Pb2NbSnO6 in Pmm2 by PBEsol -> density 8.671 g/cm³, mean distance to the nearest neighbour 2.106 Å, lattice constant a 4.092 Å, lattice constant b 8.178 Å, lattice constant c 4.132 Å, mean distance from the Nb site to its 5 nearest neighbours 2.000 Å
ordered InSb0.25As0.75 in P-43m, under biaxial strain of +3% in the (001) plane by PBEsol -> density 5.524 g/cm³, mean distance to the nearest neighbour 2.687 Å, shortest distance from As to its first shell of neighbours 2.671 Å, longest distance from As to its first shell of neighbours 2.676 Å, strain normal to the (001) plane -3.503 %
LiNbO3-type MgTiO3 in R3c by PBE -> density 3.806 g/cm³, mean distance to the nearest neighbour 1.900 Å, lattice constant a 5.113 Å, lattice constant c 13.89 Å, mean distance from the Ti site to its 6 nearest neighbours 2.015 Å [measured: a = 5.077, c = 13.716 Å (LiNbO3-type, quenched from 21 GPa and 1600 °C, measured at ambient pressure, powder X-ray diffraction); MgTiO3 (hexagonal, R-3): density = 3.85 g/cm³ (298 K)]
In3PAs2 in P6_3mc by PBEsol -> density 5.327 g/cm³, mean distance to the nearest neighbour 2.592 Å, lattice constant a 4.246 Å, lattice constant c 20.97 Å, mean distance from the In site to its 4 nearest neighbours 2.608 Å
PtBrCl in Cc by rev-vdW-DF2 -> density 6.811 g/cm³, mean distance to the nearest neighbour 2.375 Å, lattice constant a 12.17 Å, lattice constant b 3.763 Å, lattice constant c 6.823 Å, β of the conventional cell 104.3 °
GeZrO3 in Pnma by PBEsol -> density 5.653 g/cm³, mean distance to the nearest neighbour 2.085 Å, lattice constant a 5.812 Å, lattice constant b 7.894 Å, lattice constant c 5.426 Å, mean distance from the Ge site to its 3 nearest neighbours 2.085 Å
KGaSSe in P-6m2 by rVV10 -> density 3.136 g/cm³, mean distance to the nearest neighbour 2.760 Å, lattice constant a 3.654 Å, lattice constant c 20.13 Å, mean distance from the K site to its 4 nearest neighbours 3.279 Å
AlSb in F-43m, -1.6% uniaxial strain along [110] by PBE -> density 4.144 g/cm³, mean distance to the nearest neighbour 2.679 Å, shortest distance from Sb to its first shell of neighbours 2.679 Å, longest distance from Sb to its first shell of neighbours 2.691 Å, mean transverse strain 0.388 % [measured: unstrained AlSb (F-43m): density = 4.26 g/cm³ (300 K)]